DFT results

With harmonic transition-state theory on r2SCAN+rVV10//rev-vdW-DF2, we obtain for the dissociation of adsorbed CH3C into adsorbed CH2C and H on Rh(100) (remark: the same calculation in rev-vdW-DF2 missed its lab check on barriers) a 200 °C forward rate constant, log10(k/s⁻¹) of 6.6, a 300 °C forward rate constant, log10(k/s⁻¹) of 7.6, a 400 °C forward rate constant, log10(k/s⁻¹) of 8.4 and a log10 of the reverse rate constant in s⁻¹ at 300 °C, per site at unit coverages of 7.7. With harmonic transition-state theory on r2SCAN+rVV10//rev-vdW-DF2, we obtain for the dissociation of adsorbed NHN into adsorbed N2 and H on Ir(100) (remark: the same calculation in rev-vdW-DF2 missed its lab check on barriers) a 200 °C forward rate constant, log10(k/s⁻¹) of 4.5, a 300 °C forward rate constant, log10(k/s⁻¹) of 6.0, a 400 °C forward rate constant, log10(k/s⁻¹) of 7.2 and a log10 of the reverse rate constant in s⁻¹ at 300 °C, per site at unit coverages of -0.9. Calculations on the reaction Mo(CH2CHCH2)Cp(CO)2* → MoCp(CO)2* + CH2CHCH2* on Mo(110) precovered with 4.6 O per nm² (simulation cell of 1.75 nm² in the surface plane) with harmonic transition-state theory on RPBE//rev-vdW-DF2 (remark: may be too fast, as any rise to the separated fragments isn't counted) yield a 200 °C forward rate constant, log10(k/s⁻¹) of 8.2, a 300 °C forward rate constant, log10(k/s⁻¹) of 9.0 and a 400 °C forward rate constant, log10(k/s⁻¹) of 9.6.